Computed values

Crystal, Theory, Remark, Thermodynamic energy threshold E_thr at 0 K [eV]
F atom elimination from TaOF₃ upon gas-phase electron capture to leave the TaOF₂⁻ anion, ωB97M-V//ωB97X-D3(BJ), not checked against measurements, 4.69
the gas-phase ion-pair formation e⁻ + Pt(CO)2(PF3) → Pt(CO)2⁺ + PF3⁻ + e⁻, PBE0-D3(BJ)//ωB97X-D3(BJ), not checked against measurements, 10.34